PBEsol ΔSCF on r2SCAN+rVV10 geometries run on clean Ir(111) surface, C atom (bonded to 3 H and C; one of 9 alike) of intact adsorbed Ta(NtBu)(NEt2)3, coverage 0.63 per nm² (remark: its lab check passed, but had no case like this; a charge-transfer final state, so the main line may lie higher) finished: core-level C 1s binding energy (from the Fermi level, calibrated to one measured line) = 284.74 eV
rev-vdW-DF2 run on elementary step CF2O* + * → CFO* + F* on Rh(100) (remark: this method missed its lab check) finished: activation barrier from the adsorbed reactant = 0.12 eV, energy of the transition state relative to the gas-phase reactant = -0.63 eV
PBEsol ΔSCF on r2SCAN geometries run on HfO2 (amorphous) contacted on both sides by TiN(001), O atom (bonded to 2 Hf at 2.03 to 2.17 Å and 1 Ti at 2.15 Å; bonded to the added Ti; 4.3 Å into the amorphous HfO2 from the electrode's outer plane) at Ti on Hf's site (2.1 Å into the amorphous HfO2 from the electrode's outer plane) in a stack (remark: atoms' shifts narrowly missed their lab check; one small model of the interface; the stack has a lower, rebuilt form; the shift's zero is unsure by a few tenths of an eV) finished: core-level O 1s binding-energy shift (relative to the mean line 3 to 5.5 Å from the metal in the amorphous HfO2 without the defect) = -0.25 eV, initial-state part of the O 1s shift (relative to the mean line 3 to 5.5 Å from the metal in the amorphous HfO2 without the defect) = -0.11 eV, final-state (screening) part of the O 1s shift (relative to the mean line 3 to 5.5 Å from the metal in the amorphous HfO2 without the defect) = -0.14 eV
HSE06-D3(BJ)//r2SCAN+rVV10 run on (10-10)-oriented β-Si3N4 covered by NH2 and NH species at respective areal densities of 4.5 and 4.5 per nm², etch step (*N)2SiF2 + H2O(g) → (*N)SiF2(OH) + *NH (H2O breaking the Si-N back bond; once the site has reacted with 1 HF), 1.32 nm² cell (remark: not checked against measurements) finished: adsorption energy before reaction (negative if bound) = -0.68 eV, reaction energy (from the separated reactants to the product) = -0.37 eV
LAK on r2SCAN geometries run on MgZnO2 (Pmc2₁) with 3.12% Mo on the Mg site, 6.6×10²⁰ Mo atoms/cm³, ordered alloy, periodic array of neutral dopants, at the undoped r2SCAN lattice, site symmetry 1, no spin-orbit coupling (remark: not checked against measurements; another form is close in energy, and other methods may prefer it) finished: theoretical mean energy of the lowest majority-spin Mo d level in the gap (above the valence band edge) = 1.54 eV, theoretical bottom of the lowest majority-spin Mo d level in the gap (above the valence band edge) = 1.43 eV, theoretical top of the lowest majority-spin Mo d level in the gap (above the valence band edge) = 1.66 eV, filling of the lowest majority-spin Mo d level in the gap = 100 %, share on Mo of the lowest majority-spin Mo d level in the gap = 75 %
rev-vdW-DF2 run on the reaction SiCl3OC(CH3)(CHC(CH3)(O))* → SiCl2OC(CH3)(CHC(CH3)(O))* + Cl* on Ni/Si-terminated NiSi(010) (axes b < a < c) (remark: this method missed its lab check) finished: energy of the transition state relative to the gas-phase reactant = -1.76 eV
rev-vdW-DF2//r2SCAN+rVV10 run on F-terminated Si(110) (one F per surface Si atom), etch step (*Si)(*SiF)2SiF + HCl(g) → (*Si)(*SiF)SiClF + *SiHF (HCl breaking the Si-Si chain bond), 1.25 nm² cell (remark: r2SCAN+rVV10 missed its lab check on barriers) finished: activation barrier (from the adsorbed state) = 1.76 eV, transition-state energy (relative to the separated reactants) = 1.56 eV, reverse barrier = 1.35 eV, overall barrier (largest rise from any state to a later one) = 1.76 eV
LDA run on Y,H-codoped t-ZrO2 (P42/nmc) with 3.12% Y on the cation sublattice and 1.56% H on the anion sublattice, stress-free, one quasi-random Zr31YO63H cell (remark: the same calculation in r2SCAN+rVV10 missed its lab check) finished: energy relative to the polar Pca21 phase = 7.0 meV per formula unit